Computed values

We ran r2SCAN on Te-substituted GaSb (F-43m, 3.12% Te occupancy on the Sb site, 5.5×10²⁰ cm⁻³) (periodic array of neutral dopants, at the undoped r2SCAN+rVV10 lattice, no spin-orbit coupling) (remark: not checked against measurements) and found that its energy of the L-point electron valley measured from the conduction-band edge, without doping is 0.194 eV, its doping-induced shift of the L valley relative to the conduction band edge is 0.009 eV, its energy separation of the Δ valley at 0.81 ΓX from the conduction band edge in the undoped material is 0.557 eV and its doping-induced shift of the conduction band valley at 0.81 of the way from Γ to X relative to the band edge is 0.022 eV.

When the etch step CHF3(g) → CHF2 (on 1 O) + F (on 1 Ge) (CHF3 breaking its C-F bond) on bare rutile GeO2(110) (1.07 nm² cell) is calculated with r2SCAN+rVV10 (remark: sensitive to the slab's thickness), the change in the slab's outward dipole per simulation cell from the unreacted surface to the products before desorption is 0.00 e Å.

We ran optB88-vdW//rev-vdW-DF2 on the reaction SiHCl3* → SiHCl2* + Cl* on Si-terminated tetragonal MoSi2(112) precovered with 3.6 (Cp) per nm² (1.65 nm² cell) (remark: the same calculation in rev-vdW-DF2 missed its lab check on clean surfaces' barriers; the barrier may be too high, as the path starts above the reactants' lowest state; the layer rearranges into a higher form than its reference, and a lower one may exist; the search may have missed a lower arrangement of the layer; DFT didn't follow the whole path) and found that its forward activation barrier from the adsorbed reactant is 1.77 eV and its ETS − E(gas-phase reactant) is 1.28 eV.

We ran DD-PBE0 on HSE06 geometries on an O interstitial neighboring an Y atom occupying a La lattice site in hexagonal La2O3 in P-3m1 (charge -1, spin 1/2, about Cs symmetry) (remark: this charge is never the stable one) and found that its net spin magnetization summed over all La sites is -0.01 electrons, its net spin magnetization summed over all O sites is 1.01 electrons and its net spin magnetization summed over all Y sites is 0.00 electrons.

We ran PBEsol on r2SCAN geometries on a substitutional Be dopant in Ti in P6_3/mmc (remark: not checked against measurements) and found that its dissolution energy of Be, referenced to bulk Be is 0.27 eV.

When a Br interstitial in GaAs (in the lowest form on its migration path) is calculated with r2SCAN (remark: this method missed its lab check), the relaxation volume at charge +1, Fermi level at the top of the valence band is 31.8 Å^3 and the trace of the relaxation volume tensor for q = +1, EF at the CBM is 49.5 Å^3.

When the oxidative addition reaction Pt(CH2CHCH2)2 + CH4 → PtH(CH2CHCH2)2(CH3) in the gas phase is calculated with CCSD(T)//ωB97X-D3(BJ) (remark: the same calculation in ωB97M-V missed its lab check on activation energies; its basis overbinds saddles with such heavy atoms, so the barrier is probably too low), the activation enthalpy ΔH‡ at 298 K for the singlet pathway from isolated reactants is 173.0 kJ mol⁻¹.

When a C atom (in C2H3O2; bonded to 2 O and C, and to C of the surface) of reacted acetic acid (split into C2H3O2 (on C and Si) and H (on C)) on bare 4H-SiC(11-20) (coverage 0.93 per nm²) is calculated with r2SCAN on r2SCAN+rVV10 geometries (remark: other products may be lower), the C Bader charge (ground state) is 1.07 e, the Bader charge on core-ionised C, counting the hole's positive charge is 0.03 e and the adsorbate Bader electron gain in the core-hole state (overstates charge transfer) is 0.69.

We ran r2SCAN on layered hexagonal phase of GaN containing calcium at 4.17% and tin at 4.17% of the cation sites, constrained to stay flat (stress-free, one quasi-random Ga44Ca2Sn2N48 cell) (remark: not checked against measurements) and found that its energy relative to the wurtzite phase is 447.8 meV per formula unit.

When the decomposition of adsorbed SiHCl3 to adsorbed SiCl3 and adsorbed H on silicon-terminated CoSi2(111) with 16.1 preadsorbed silicon atoms per square nanometer (1.12 nm² cell) is calculated with harmonic transition-state theory on r2SCAN+rVV10//rev-vdW-DF2 (remark: the same calculation in rev-vdW-DF2 missed its lab check on clean surfaces' barriers; may be too fast, as any rise to the separated fragments isn't counted), the 200 °C forward rate constant, log10(k/s⁻¹) is 6.6, the 300 °C forward rate constant, log10(k/s⁻¹) is 7.6, the 400 °C forward rate constant, log10(k/s⁻¹) is 8.3 and the reactive sticking coefficient at 300 °C (log10) is -5.5.

We ran PBE0-D3(BJ)/SMD//B3LYP-D4 on the aqueous cleavage of the Si-C bond of Si(OH)2F-CH2SiH3 (a cluster model of SiC or SiCO) by water (helped by ethylenediamine) (3 further explicit waters, etchant at 1 mol/L, associative path) (remark: this method missed its lab check) and found that its Gibbs free energy barrier at 25 °C (largest rise from the reactants or any preceding minimum) is 119.3 kJ mol⁻¹ and its common logarithm of the transition-state theory (TST) rate per bond per second in 1 molar etchant at 25 °C is -8.1.

We ran harmonic transition-state theory on RPBE//rev-vdW-DF2 on the elementary step Pt(CH3)2(CO)2* → Pt(CH2)(CH3)(CO)2* + H* on the Cl-precovered (5.7 per nm²) Si-terminated PtSi(011) surface, axes b < a < c (1.58 nm² cell) (remark: the surface itself rearranges; may be too fast, as any rise to the separated fragments isn't counted; the reactant is unbound in this method, so this means little) and found that its 200 °C forward rate constant, log10(k/s⁻¹) is -14.3, its 300 °C forward rate constant, log10(k/s⁻¹) is -9.8 and its 400 °C forward rate constant, log10(k/s⁻¹) is -6.7.

When the gas-phase protolysis Ti(CH3)Cl3 + HN(CH3)2 → Ti(N(CH3)2)(CH3)Cl2 + HCl is calculated with PBE0-D3(BJ)//ωB97X-D3(BJ) (remark: the same calculation in ωB97M-V missed its lab check on activation energies; the saddle lies below the separated products), the activation enthalpy ΔH‡ at 298 K for the singlet pathway from isolated reactants is 40.5 kJ mol⁻¹.

When Si-O bond breaking by HF2⁻(aq) in SiO2 modeled as a Si(OSiH3)F2-OSiH3 cluster (2 further explicit waters, etchant at 1 mol/L, an alternative to the lowest path found, associative path) is calculated with LC-ωPBE-D3(BJ)/SMD//B3LYP-D4 (remark: this method missed its lab check), the Gibbs free energy barrier at 25 °C (largest rise from the reactants or any preceding minimum) is 37.8 kJ mol⁻¹.

We ran PBEsol on a single Cu adatom on a single pseudomorphic layer of Ru on W(110) (remark: not checked against measurements; a lower route may have been missed; the clean slab's structure differs between functionals; the added element's arrangement is assumed) and found that its lowest hopping diffusion barrier is 0.635 eV.

We ran PBEsol on HSE06 geometries on an O vacancy (charge 0; 1.7 Å into the amorphous Al2O3 from the interface at the N face (000-1) of Al0.25Ga0.75N; nearest its centre are H at 0.4 Å, Al at 1.9 Å and Al at 2.0 Å) in a stack of Al2O3 on (0001) Al0.25Ga0.75N (remark: atoms' shifts narrowly missed their lab check; one small model of the interface; the glass has partly ordered; atoms move off their sites; a bond of the stack has broken) and found that its initial-state O 1s XPS shift produced by the defect at a single atomic site 2.9 Å from its center is 0.51 eV, its defect-induced O 1s core-level binding energy shift (initial-state approximation, mean of 2 atoms at 3.1 Å from the defect centre, lower-valued of 2 groups there) is 0.28 eV, its initial-state O 1s core-level shift (CLS) in binding energy due to the defect for a single atom at 3.1 Å from its centre (higher in value of 2 inequivalent sites there) is 0.59 eV, its defect-induced N 1s XPS binding energy shift in the initial-state approximation for the one atom of the lower-valued of 2 types located 3.1 Å from the center of the defect is -0.05 eV, its initial-state N 1s core-level shift (CLS) in binding energy due to the defect for a single atom at 3.1 Å from its centre (higher in value of 2 inequivalent sites there) is 0.02 eV and its initial-state Al 2p XPS shift produced by the defect at a single atomic site 3.3 Å from its center is 0.24 eV.

We ran harmonic transition-state theory on rev-vdW-DF2 on CH2CHCHC(ads) → CHCHCHC(ads) + H(ads) on the Pt(111) surface (remark: this method missed its lab check on barriers) and found that its 200 °C forward rate constant, log10(k/s⁻¹) is 5.9, its 300 °C forward rate constant, log10(k/s⁻¹) is 7.3, its 400 °C forward rate constant, log10(k/s⁻¹) is 8.3 and its log10 kb (s⁻¹ per site, unit coverages) at 300 °C is 7.6.

We ran r2SCAN on a Ga vacancy defect neighboring a Mg atom occupying a Ga lattice site in monoclinic Ga2O3 (on the Ga site with 4 O neighbours at a mean 1.84 Å and the Ga site with 6 O neighbours at a mean 2.00 Å, net spin 2 μB at charge -2 and 1 μB at charge -3, in a metastable form at charge -3) (remark: the pair isn't bound at some charges; its two charges lie on unlike sites) and found that its generalized coordinate change ΔQ, charge states -2/-3 is 2.30 amu^½ Å and its largest single-atom relaxation between charge states -2 and -3 is 0.16 angstrom.

When a Ta atom (bonded to 5 F and H) of intact adsorbed TaF5 on Si(111), with one H on each top Si atom (coverage 0.87 per nm²) is calculated with r2SCAN ΔSCF on r2SCAN+rVV10 geometries (remark: its lab check passed, but had no case like this; its calibration, in a metal, may not carry over; less sure, as electrons probably drifted into a level that the hole pulls down; less sure for a transition metal in a compound), the BE(Ta 4f7/2) relative to E_vac of the surface prior to adsorption (single-line experimental calibration) is 33.36 eV.

When the V(111)/Pca2_1-HfO2(111)/V(111) junction in short circuit (6 cation planes thick, bcc V strained to fit the film, abrupt single-domain model, polarization counted from cubic fluorite) is calculated with RPBE on r2SCAN+rVV10 geometries (remark: not checked against measurements; an electrode reconstructed), the out-of-plane electric field in the film (negative when opposite to the polarization) is 1.1 MV/cm.

We ran HSE06 on r2SCAN geometries on an O atom (bonded to 3 Ga; 3.23 Å from the defect) at an O vacancy (charge 0; the missing O was bonded to 3 Ga; nearest metals Ga at 1.4 Å, Ga at 1.6 Å, Ga at 2.8 Å, Ga at 3.2 Å and Ga at 3.4 Å) in amorphous indium gallium oxide with an atomic In:Ga ratio of 1:5 (remark: such values missed their lab check; a learned potential made the glass) and found that its ¹⁷O quadrupole coupling C_Q (eQV_zz/h) is 4.62 MHz.

When an AbC CbA-derived HfSSe/HfSe2 bilayer with the upper HfSSe layer translated by 5/12 of the long diagonal, Se-Hf-S from the bottom (sites lettered from the bottom, anions in capitals, strained to a common lattice, AbC AcB is at 1/3) is calculated with r2SCAN+rVV10 (remark: not checked against measurements), the E − E(AbC AcB) is 7.60 meV per unit cell, the vertical distance between the nearest atomic planes of adjacent layers is 3.249 angstrom and the electrostatic potential offset between vacuum plateaus (top minus bottom) is 108.4 mV.

We ran optB86b-vdW on r2SCAN geometries on Ag diffusion by exchange with a vacancy in RhSi in Pnma (on Si's site, paired with a vacancy of Si, axes b < a < c) (remark: not checked against measurements) and found that its Eb(solute–vacancy), with Eb > 0 for attraction is 0.44 eV.

We ran r2SCAN+rVV10 on the band of the bend of OH bonded to Si (mixed with the motion of the slab's own bonds; the 3rd highest in wavenumber of 3 such; one mode per cell) at the reacting site before the step O-H* + Si(nPr)(OMe)3 → O-Si(OMe)3* + C3H8 on amorphous SiO2 surface with 4.1 OH groups per nm² (1.5 nm² cell) (remark: such values missed their lab check in r2SCAN+rVV10; one small patch, and a learned potential made the glass; less sure, as it couples to atoms that were held) and found that its harmonic vibrational frequency is 832 cm-1.

We ran vdW-DF2 on RuCp2 adsorbed on bare θ-TaN(0001), ending in Ta (coverage 1.12 per nm², intact) (remark: the same calculation in r2SCAN+rVV10 missed its lab check; partly dissociated, with a bond stretched by over 18%; the surface is metastable, as it has a lower form) and found that its binding energy to the surface (negative if bound) is -3.48 eV.

When an O atom (neighbours Ga at 1.83 Å (which has 4 O), Ga at 1.83 Å (4 O), Zn at 1.92 Å (4 O)) in amorphous mixed oxide of indium, gallium and zinc in the atomic proportions 1:3:2 (defect-free, quenched sample 8, 1 eV broadening, energy scale calibrated to ZnO's measured peak) is calculated with LAK with a full core hole on r2SCAN geometries (remark: not checked against measurements; a learned potential made the glass), the oxygen K-edge photoabsorption cross section at peak 1 of 2 is 1.39 Mb and the O K-edge XANES peak height (absolute cross section, 2nd of 2 peaks) is 0.38 Mb.

When the recoil ejection of Ga from the surface of clean In0.5Ga0.5As(110) (kick along the outward normal to the Ga atom, which has 3 Ga-As bonds to the surface and lies 0.84 Å below the highest atom, 1.46 nm² cell at 0 K, one trajectory after a recoil of 6.373 eV) is calculated with r2SCAN molecular dynamics, the local magnetic moment in the atomic spheres of the Ga at 113.87 fs is 0.00 μ_B, the local magnetic moment in the atomic spheres of the Ga at 139.46 fs is 0.00 μ_B, the local magnetic moment in the atomic spheres of the Ga at 169.72 fs is 0.09 μ_B and the local magnetic moment in the atomic spheres of the Ga at 198.54 fs is 0.13 μ_B.

We ran harmonic transition-state theory on RPBE//rev-vdW-DF2 on AlH(CH3)2* ⟶ AlH(CH3)* + CH3* on Al/Sc-terminated Al3Sc(111) with an Cl areal density of 8.6 atoms per nm² (1.16 nm² cell) (remark: an adsorbed state may be short-lived) and found that its log10 kb (s⁻¹ per site, unit coverages) at 300 °C is 0.8.

When B_Si substitutional defect at the coincidence-site interface of tetragonal-phase WSi2(110) and N-terminated TiN(111) (substituting on the most compressed Si site, one solute atom per 0.71 nm², matched at 4:9 surface cells, rotated by 0.2°, TiN strained by 1.2% and 0.4%) is calculated with r2SCAN (remark: not checked against measurements; an idealized interface, with no sites tried inside the TiN), the solute binding energy relative to a substitutional site in bulk WSi2, negative if bound is 0.32 eV.

We ran r2SCAN with semicore states on an O atom (bonded to 4 In at 2.15 to 2.26 Å) in amorphous indium gallium oxide with an atomic In:Ga ratio of 3:1 (defect-free, quenched sample 5) (remark: such values missed their lab check; a learned potential made the glass) and found that its ¹⁷O quadrupole coupling C_Q (eQV_zz/h) is 1.80 MHz.

When heavily Br-doped ZnO (P6₃mc) at a doping level of 5.9×10²⁰ cm⁻³ (1.39% of O replaced) (periodic array of neutral dopants, at the undoped r2SCAN lattice, no spin-orbit coupling) is calculated with TASK on r2SCAN geometries (remark: the same calculation in HSE06 missed its lab check), the computed doped-minus-undoped band gap difference using the host-like band edges is -0.019 eV.

When a parallel two-layer stack of MgCl2 on SnS2 during interlayer slip from the AbC AbC state to the AbC BcA state (sites lettered from the bottom, anions in capitals, strained to a common lattice) is calculated with HSE06-D3(BJ) on r2SCAN+rVV10 geometries (remark: not checked against measurements), the change in the electrostatic potential step (top vacuum minus bottom vacuum) is -15.8 mV and the switchable out-of-plane polarization P_2D (half the absolute change in dipole per area) is 0.070 pC/m.